First-principles data

## trigonal Cr₂N in P3̄1m, (112̄1) face
r²SCAN results
surface energy γ: 1.73 J m⁻²